Calculated properties

Al2InP3 [Cc, monoclinic]
functional: DFT (r2SCAN)
electron effective mass: 0.33 electron masses